First-principles data

La8Rh5Au in I-4
functional: r2SCAN meta-GGA
cell volume per atom: 26.6 A^3/atom

Mg₆MnPt₅ in No. 71
functional: r2SCAN meta-GGA
cell volume per atom: 15.8 A^3/atom